DFT results

PBEsol run on (100) SnIn₂AgSr surface in I4mm, 4.6 Å film finished: work function Φ = 4.0 eV
HSE06 run on (110) Ga₄Au₂Sr₃ surface in C2/m, 8.3 Å film finished: work function Φ = 2.9 eV
HSE06 run on ordered Hf₀.₅Ti₀.₅Ni, (112̄0)-oriented film, about 8 Å thick (on the ordered crystal's own axes), with Pt for the outermost Ni finished: work function Φ = 4.1 eV
HSE06 run on Sc2Ag3 in I4/mmm, (110) surface, 7.4 Å film finished: work function Φ = 3.9 eV
PBEsol run on Zr4CoAg in P4/mmm, (110) surface, 6.8 Å film finished: work function Φ = 3.8 eV
optB88-vdW run on (112̄0) In₂Rh₄LaCa surface in P6̄m2, 6.8 Å film finished: work function Φ = 3.9 eV
vdW-DF3-opt1 run on (110) InZnLaCa surface in F4̄3m, 5.3 Å film finished: work function Φ = 3.2 eV
r2SCAN run on (100) CuPdAsO surface in P4/nmm, 3.9 Å film finished: work function Φ = 5.2 eV
HSE06 run on Pt₄La₄Sr, (100)-oriented film, about 10 Å thick (on the ordered crystal's own axes), with Sc for the outermost La finished: work function Φ = 3.2 eV
r2SCAN run on (110) AlZnCuNi surface in F4̄3m, 4.1 Å film (remark: doubtful) finished: work function Φ = 4.5 eV
HSE06 run on (100) In₄Co₂Sc₅ surface in Pbam, 7.5 Å film finished: work function Φ = 3.7 eV
v2-sregTM run on PdPtSb2 in P-3m1, (10-10) surface, 14.3 Å film finished: work function Φ = 4.7 eV